At the RPBE-D3//r2SCAN+rVV10 level, AlMe3 adsorbed on amorphous SiO2 with 4.1 F per nm² (coverage 0.69 per nm², reacted: split into AlC2H6 (on F and O) and CH3 (on Si), 1 Al-C bond opened) (remark: not checked against measurements; one small patch, and a learned potential made the glass; counts from the monomer, though the vapour can be largely dimers; the surface is metastable, as it has a lower form; other products may be lower) shows a ΔE_ads, reactive, from the gas phase (exothermic < 0) of -2.11 eV.
According to rev-vdW-DF2//r2SCAN+rVV10, SiH3(NMe2) adsorbed on fluorinated bixbyite In2O3(111), with 3.4 bridging F per nm² (coverage 0.56 per nm², reacted: split into SiC2H8N (on In and O) and H (on O), 1 Si-H bond opened) (remark: not checked against measurements; electrons probably enter the slab's conduction band, so it's sensitive to the cell and method; other products may be lower) has a ΔE_ads, reactive, from the gas phase (exothermic < 0) of -2.01 eV.
According to rev-vdW-DF2, BCl₃ on the bare tantalum (110) surface (coverage 0.81 per nm², reacted: split into BCl (on Ta) and 2 × Cl (on Ta), 2 B-Cl bonds opened) (remark: the same calculation in r2SCAN+rVV10 missed its lab check; other products may be lower) has a ΔE_ads, reactive, from the gas phase (exothermic < 0) of -4.85 eV.
At the ωB97M-V//r2SCAN+rVV10 level, the CF₂/Cu₂O(111) adsorption system with a bare substrate (coverage 0.81 per nm², reacted: split into CF (on Cu and O) and F (on Cu), 1 C-F bond opened) (remark: not checked against measurements; other products may be lower) shows a ΔE_ads, reactive, from the gas phase (exothermic < 0) of -3.04 eV.
According to r2SCAN+rVV10, atomic N adsorbed on amorphous Al2O3 with 7.2 OH per nm² (coverage 0.90 per nm², reacted: NH (with H from the surface, on O)) (remark: not checked against measurements; one small patch, and a learned potential made the glass; the surface is metastable, as it has a lower form; other products may be lower) has a ΔE_ads, reactive, from the gas phase (exothermic < 0) of -2.18 eV.
According to r2SCAN+rVV10, CF₂ on Ru(0001) bearing a (2×2) quarter layer of O at hcp sites (coverage 0.99 per nm², reacted: split into CF (on Ru) and F (on Ru), 1 C-F bond opened) (remark: not checked against measurements; other products may be lower) has a ΔE_ads, reactive, from the gas phase (exothermic < 0) of -3.49 eV.
At the r2SCAN+rVV10 level, GaMe3 adsorbed on bare Si0.5Ge0.5(100), with buckled dimers (p(2×2)) (coverage 0.82 per nm², reacted: split into GaC2H6 (on Ge) and CH3 (on Si), 1 Ga-C bond opened) (remark: this method missed its lab check; one random arrangement of the alloy) shows a ΔE_ads, reactive, from the gas phase (exothermic < 0) of -2.60 eV.
At the ωB97M-V//r2SCAN+rVV10 level, O₃ on a clean germanium (100) surface, p(2×2) reconstruction with asymmetric (buckled) dimers (coverage 0.78 per nm², reacted: split into O (on Ge) and O2 (on Ge), 1 O-O bond opened) (remark: the same calculation in r2SCAN+rVV10 missed its lab check; other products may be lower) shows a ΔE_ads, reactive, from the gas phase (exothermic < 0) of -6.99 eV.
According to ωB97M-V//r2SCAN+rVV10, HBr adsorbed on aminated monoclinic HfO₂(001), with 3.8 bridging NH₂ and 3.8 bridging OH per nm² (coverage 0.95 per nm², reacted: split into Br (on Hf) and H (on O), 1 Br-H bond opened) (remark: not checked against measurements; the surface is metastable, as it has a lower form; other products may be lower) has a ΔE_ads, reactive, from the gas phase (exothermic < 0) of -1.56 eV.
At the HSE06-D3//r2SCAN+rVV10 level, HCl/AlN(101̄0)-(NH₂,H) with one NH₂ on every top Al and one H on every top N (coverage 1.08 per nm², reacted: split into Cl (unbound) and H (on N), 1 Cl-H bond opened) (remark: not checked against measurements; other products may be lower) shows a ΔE_ads, reactive, from the gas phase (exothermic < 0) of -1.58 eV.
At the rev-vdW-DF2//r2SCAN+rVV10 level, Si₂H₆ on clean monoclinic ZrO₂(1̄11) (coverage 0.75 per nm², reacted: split into SiH3 (on O) and SiH3 (on Zr), 1 Si-Si bond opened) (remark: not checked against measurements; other products may be lower) shows a ΔE_ads, reactive, from the gas phase (exothermic < 0) of -1.13 eV.
At the RPBE-D3//r2SCAN+rVV10 level, NF₃ adsorbed on silicon (100)-(2×1) terminated with one Cl per dimer atom (coverage 0.85 per nm², reacted: split into N (on Si) and 3 × F (on Si), 3 F-N bonds opened) (remark: not checked against measurements; other products may be lower) shows a ΔE_ads, reactive, from the gas phase (exothermic < 0) of -8.36 eV.
According to r2SCAN+rVV10, MeSO3H adsorbed on bare Mo(110) (coverage 0.89 per nm², reacted: split into CH3SO (on Mo), O (on Mo) and OH (on Mo), 2 S-O bonds opened) (remark: this method missed its lab check; other products may be lower) has a ΔE_ads, reactive, from the gas phase (exothermic < 0) of -6.60 eV.
At the vdW-DF2 level, CoCp(CO)2 adsorbed on bare Ir(111) (coverage 0.98 per nm², reacted: split into CoC5H5 (on Ir) and 2 × CO (on Ir), 2 Co-C bonds opened) (remark: the same calculation in r2SCAN+rVV10 missed its lab check; other products may be lower) shows a ΔE_ads, reactive, from the gas phase (exothermic < 0) of -3.14 eV.
According to rev-vdW-DF2, COS adsorbed on TiN(111) with a full monolayer of NH at the next N lattice sites (coverage 1.08 per nm², reacted: CHNSO (with NH from the surface, on Ti)) (remark: not checked against measurements; an idealized termination; other products may be lower) has a ΔE_ads, reactive, from the gas phase (exothermic < 0) of -0.44 eV.
At the RPBE-D3//r2SCAN+rVV10 level, B2H6 adsorbed on amorphous Si3N4 with 4.3 NH2 and 4.3 NH per nm² (coverage 0.86 per nm², reacted: 1 of its B on 1 N, rearranged, and in the adsorbate 1 B-H bond opened) (remark: not checked against measurements; one small patch, and a learned potential made the glass; the surface is metastable, as it has a lower form; other products may be lower) shows a ΔE_ads, reactive, from the gas phase (exothermic < 0) of -0.98 eV.
At the rev-vdW-DF2 level, SnCl₄ adsorbed on a bare CoSi₂(111) slab with a Si-Co-Si surface trilayer (coverage 0.91 per nm², reacted: split into SnCl2 (on Co and Si) and 2 × Cl (on Co and Si), 2 Sn-Cl bonds opened) (remark: not checked against measurements; other products may be lower) shows a ΔE_ads, reactive, from the gas phase (exothermic < 0) of -3.09 eV.
At the optB88-vdW level, SiHMe3 adsorbed on bare C54-TiSi2(001) (coverage 0.64 per nm², reacted: split into SiC3H9 (on Si and Ti) and H (on Si and Ti), 1 Si-H bond opened) (remark: not checked against measurements; the thin slab distorts; the surface is metastable, as it has a lower form; other products may be lower) shows a ΔE_ads, reactive, from the gas phase (exothermic < 0) of -0.97 eV.
According to RPBE-D3//r2SCAN+rVV10, SiH₂Cl₂/r-TiO₂(110) (clean) (coverage 0.87 per nm², reacted: split into SiHCl2 (on O and Ti) and H (on O), 1 Si-H bond opened) (remark: not checked against measurements; electrons probably enter the slab's conduction band, so it's sensitive to the cell and method; depends on the slab's thickness; other products may be lower) has a ΔE_ads, reactive, from the gas phase (exothermic < 0) of -1.28 eV.
According to RPBE-D3//r2SCAN+rVV10, CF₂ on C-type (bixbyite) Y₂O₃(111) after fluorination to 3.1 bridging F per square nanometre (coverage 0.52 per nm², reacted: split into CF (on O and Y) and F (on Y), 1 C-F bond opened) (remark: not checked against measurements; other products may be lower) has a ΔE_ads, reactive, from the gas phase (exothermic < 0) of -2.82 eV.
According to HSE06-D3//r2SCAN+rVV10, Hf(NMe2)4 adsorbed on GaN(0001), with OH on three in four of the top Ga atoms and H2O on the rest (coverage 0.95 per nm², reacted: split into HfC6H19N3 (with H from the surface, on O) and C2H7N (with H from the surface, unbound), 1 Hf-N bond opened) (remark: not checked against measurements; the slab has an unscreened polarization field; the surface is metastable, as it has a lower form; other products may be lower) has a ΔE_ads, reactive, from the gas phase (exothermic < 0) of -3.33 eV.
At the ωB97M-V//r2SCAN+rVV10 level, the TaCl₅ adsorption complex on OH-covered amorphous InGaZnO₄, with 6.9 OH groups/nm² (coverage 0.86 per nm², reacted: split into TaCl4 (on In and O) and Cl (on Ga), 1 Ta-Cl bond opened) (remark: not checked against measurements; one small patch, and a learned potential made the glass; the surface is metastable, as it has a lower form; other products may be lower) shows a ΔE_ads, reactive, from the gas phase (exothermic < 0) of -3.47 eV.
At the rev-vdW-DF2 level, CF₂ on bare NiSi(010), Miller indices referred to the Pnma cell with b as the short axis (coverage 0.89 per nm², reacted: split into CF (on Ni and Si) and F (on Si), 1 C-F bond opened) (remark: not checked against measurements; the thin slab distorts; the surface is metastable, as it has a lower form; other products may be lower) shows a ΔE_ads, reactive, from the gas phase (exothermic < 0) of -4.16 eV.
At the r2SCAN+rVV10 level, trimethylindium on a clean tungsten (110) surface (coverage 0.88 per nm², reacted: split into InCH3 (on W) and 2 × CH3 (on W), 2 In-C bonds opened) (remark: this method missed its lab check) shows a ΔE_ads, reactive, from the gas phase (exothermic < 0) of -4.67 eV.
According to r2SCAN+rVV10, PCl3 adsorbed on bare Cu(111) (coverage 1.14 per nm², reacted: split into P (on Cu) and 3 × Cl (on Cu), 3 P-Cl bonds opened) (remark: this method missed its lab check; other products may be lower) has a ΔE_ads, reactive, from the gas phase (exothermic < 0) of -4.28 eV.